{"compound": "wurtzite ZnO", "space_group": "P63mc", "system": "Ag on Zn's site, charge +1, spin 1, about Cs symmetry, nucleus: Zn with 4 O at 1.95 to 2.03 Å, 3.24 Å from the atom with the most spin", "method": "DD-PBE0 on HSE06 geometries", "quadrupole coupling constant of ⁶⁷Zn [MHz]": 15.0, "atomic spin population (Voronoi partitioning) [electrons]": 0.004}
{"compound": "InGaZnO4", "space_group": "P2/m", "system": "Co on Ga's site, Ga and Zn ordered in rows, charge 0, spin 2, about Cs symmetry, nucleus: Zn with 4 O at 1.98 to 2.01 Å, 3.34 Å from the atom with the most spin, mean of 2 alike", "method": "DD-PBE0 on HSE06 geometries", "quadrupole coupling constant of ⁶⁷Zn [MHz]": -5.68, "atomic spin population (Voronoi partitioning) [electrons]": 0.006}